{"formula": "t-Hf0.5Zr0.5O2 (101) slab in vacuum (P42/nmc, 3 cation layers)", "case": "indexed using lattice parameters 3.6, 3.6 and 5.2 Å, alternating planes of hafnium and zirconium, uptake of 4 H2O per 45 Å² cell on each face", "xc": "PBEsol on r²SCAN+rVV10 geometries", "remark": "the same calculation in r2SCAN+rVV10 missed its lab check; the bare film is only metastable; it may have no barrier to the lower form; only metastable", "ΔE per adsorbed H2O with respect to the clean film (negative when adsorption is favored) [eV]": -1.094}
{"formula": "unsupported (010) nanosheet comprising 6 cationic layers of orthorhombic Pca21-HfO2", "case": "P ∥ c, 2 HCl(ads) per face, 26 Å² cell", "xc": "LDA on r²SCAN+rVV10 geometries", "remark": "not checked against measurements; the bare film is only metastable", "ΔE per adsorbed HCl with respect to the clean film (negative when adsorption is favored) [eV]": -2.198}
{"formula": "a free-standing (011) film of 8 cation layers cut from polar orthorhombic (Pca21) ZrO2", "case": "polar axis c, with 1 × (O replaced by N on the positive face and H⁺ added on the negative face) per 38 Å² cell", "xc": "PBEsol on r²SCAN+rVV10 geometries", "remark": "not checked against measurements; the bare film is only metastable", "reaction energy per pair of surface charges added to the bare film, consuming NH3 and releasing H2O (negative = favorable) [eV]": 0.413}